tetragonal gallium monoxide (GaO) [P41212, No. 92], (001) surface plane, 6.7 Å thick film / r²SCAN / work function Φ: 5.69 eV
Tl3Yb, (111)-oriented slab, thickness ≈ 8 Å / HSE / work function Φ: 3.54 eV
SrMg2Au [Cmcm], (110) surface, 8.2 Å film / r²SCAN / work function Φ: 3.50 eV
cubic InRhZrMg [F-43m, No. 216], (110) surface plane, 9.3 Å thick film / r²SCAN / work function Φ: 3.77 eV
CoTeI, neutral Te on the I site in a sheet, supercell of 36 atoms / HSE (remark: doubtful) / work function Φ: 5.85 eV
trigonal NiCo2Rh [P3m1, No. 156], (11-20) surface plane, 5.1 Å thick film / HSE / work function Φ: 4.23 eV
BaRh2In [R-3m], (10-10) surface, 4.0 Å film / GGA-PBEsol / work function Φ: 3.19 eV
monoclinic ordered Cd0.8Hg0.2O [C2/m, No. 12], (100) surface plane, 19.3 Å thick film / DFT-LDA (remark: doubtful) / work function Φ: 5.18 eV
orthorhombic Pb2U [Cmmm, No. 65], (100) surface plane, 4.5 Å thick film / PBEsol+SOC / work function Φ: 3.96 eV
tetragonal GaRhSr [P4/nmm, No. 129], (101) surface plane, 7.5 Å thick film / GGA-PBEsol / work function Φ: 3.58 eV
MoCu2Cl6, neutral vacant Cl site in a sheet, supercell of 36 atoms / r2SCAN+D3(BJ) (remark: doubtful) / work function Φ: 5.95 eV
triclinic Mo2W2Ta3 [P-1, No. 2], (100) surface plane, 8.1 Å thick film / r2SCAN+rVV10 / work function Φ: 4.09 eV
tetragonal Bi2CuU [P4/nmm, No. 129], (100) surface plane, 9.0 Å thick film / HISS (remark: not the ground state) / work function Φ: 4.08 eV
Cu2CeSi2, (100)-oriented slab, thickness ≈ 8 Å / HSE / work function Φ: 3.91 eV
orthorhombic NiZrHf2 [Pnma, No. 62], (001) surface plane, 8.6 Å thick film / r²SCAN / work function Φ: 3.69 eV
InSnSb [R3m], (11-20) surface, 6.3 Å film / GGA-PBEsol / work function Φ: 4.15 eV